Simulation summary

Calculations on a ligand-transfer intermediate in the gas-phase reaction Ir(CH2CHCH2)(CO)3 + AlH3 → IrH(CO)3 + AlH2(CH2CHCH2) (singlet, not on the pathway, new bonds present alongside those to be cleaved) with ωB97X-D3(BJ) yield an aluminum–carbon distance for the bond that the reaction forms of 1.97 angstrom and a bond order (Mayer) of the Al–C bond formed on going from reactants to products of 1.06.
With ωB97X-D3(BJ), we obtain for the product complex for the gas-phase silylation reaction Al(CH3)2Cl + Si2H6 → Al(SiH3)(CH3)Cl + SiH3CH3 (total electron spin 0) an Al–C separation for the bond that undergoes scission in the reaction of 3.73 angstrom, an Al-C MBO (bond broken on reaction) of 0.00, a breaking Si–Si bond length of 3.66 angstrom, a Mayer bond order of the Si-Si bond cleaved in the reaction of 0.03, an aluminum–silicon distance for the bond that the reaction forms of 2.44 angstrom and a bond order (Mayer) of the Al–Si bond formed on going from reactants to products of 0.90.
With ωB97X-D3(BJ), we obtain for the transition state for the gas-phase protolysis reaction Al(CH3)2Cl + HI → Al(CH3)ClI + CH4 (reaction path with spin multiplicity 1) a bond-breaking Al···C distance of 2.02 angstrom, a breaking-bond Al-C MBO of 0.86, a bond-breaking H···I distance of 1.75 angstrom, a breaking-bond H-I MBO of 0.65, a length of the forming Al–I bond of 2.80 angstrom and a Mayer's bond order for the nascent aluminum-iodine bond of 0.45.
Calculations on gaseous AlMeBr2⁻ (doublet, anion of: dibromo(methyl)aluminium) with ωB97X-D3(BJ) yield a distance between Al and C of 1.988 angstrom, a center–ligand internuclear distance R(Al–Br) of 2.388 angstrom, a Br–Al–Br valence angle of 107 deg and a bromine–aluminum–carbon angle of 107 deg.